First-principles data

Si3CGe2 (P3m1) was studied in DFT-r2SCAN (remark: doubtful: it includes the strain energy of another functional's geometry), where its formation energy equals 0.34 eV per atom.
Within DFT-r2SCAN, In4PAs3 (Pm) is found to have a formation energy of -0.37 eV per atom.
Within SevenNet-0 (machine-learned potential), Ag3Cd (P63/mmc) is found to have a formation energy of -0.06 eV per atom.
InGaAlBN4 (Pm) was studied in DFT-r2SCAN (remark: doubtful: it includes the strain energy of another functional's geometry), where its formation energy equals -0.63 eV per atom.
Within RPBE, HfZrGe2O8 (I-4m2) (remark: doubtful: it includes the strain energy of another functional's geometry) is found to have a formation energy of -2.35 eV per atom.
ScGa3O6 (scandium gallium oxide) (R3) was studied in DFT (LDA) (remark: doubtful: it includes the strain energy of another functional's geometry), where its formation energy equals -2.59 eV per atom.
Within TPSS, SnSb2Te4 (R-3m) (remark: doubtful: it includes the strain energy of another functional's geometry) is found to have a formation energy of -0.18 eV per atom. As measured, SnSb2Te4 (R-3m) has a formation enthalpy of -140.4 kJ/mol (298 K, EMF).
Within PET-OMat-S (machine-learned potential), In4AlSb5 (indium aluminum antimonide) (R3m) is found to have a formation energy of -0.11 eV per atom.
Fe2CoNiB2 (iron cobalt nickel boride) (Cm) was studied in PET-OMat-S (machine-learned potential), where its formation energy equals -0.26 eV per atom.
Cs2PdCl6 (cesium palladium chloride) (Fm-3m) was studied in DFT-PBEsol, where its formation energy equals -1.29 eV per atom.
Within DFT (LDA), CsLaSi4 (cesium lanthanum silicide) (C222_1) is found to have a formation energy of -0.15 eV per atom.
the Ta-Nb compound TaNb (Cmmm) was studied in PET-OMAD-S (machine-learned potential), where its formation energy equals 0.00 eV per atom.
Sn3Ge3P5N3 (P-6) was studied in DFT-r2SCAN, where its formation energy equals 0.39 eV per atom.
HgZn3TeSe3 (Cm) was studied in PET-MAD-S 1.6 (machine-learned potential), where its formation energy equals -0.63 eV per atom.
W2MoN3 (tungsten molybdenum nitride) (Pmn2_1) was studied in PET-MAD-S 1.6 (machine-learned potential), where its formation energy equals -0.28 eV per atom.
Within DFT-PBE, PdSi (palladium silicide) (P2_13) is found to have a formation energy of -0.36 eV per atom. Experiment gives PdSi (Pnma) a formation enthalpy of -57.8 kJ/mol, or -0.3 eV/atom.
Pb2SeS (P4/mmm) was studied in DFT-PBE, where its formation energy equals -0.54 eV per atom.
Within DFT-PBE, the Pd-Pb compound PdPb2 (I4/mcm) is found to have a formation energy of -0.20 eV per atom.
WSSe (P-3m1) was studied in DFT (LDA) (remark: doubtful: it includes the strain energy of another functional's geometry), where its formation energy equals -0.81 eV per atom.
Within optB88-vdW, MoRuN2 (molybdenum ruthenium nitride) (P6_3/mmc) (remark: doubtful: it includes the strain energy of another functional's geometry) is found to have a formation energy of -0.13 eV per atom.
Within PET-OMat-S (machine-learned potential), the Ti-Pt-Au compound Ti2PtAu (P4/mmm) is found to have a formation energy of -0.64 eV per atom.
Within MACE-MPA-0 (machine-learned potential), CsNa3 (P4/mmm) is found to have a formation energy of 0.04 eV per atom.
GaAl2P3 (gallium aluminum phosphide) (Imm2) was studied in PET-OMat-S (machine-learned potential), where its formation energy equals -0.56 eV per atom.
Mg2CdZnS4 (Pm) was studied in MACE-MPA-0 (machine-learned potential), where its formation energy equals -1.07 eV per atom.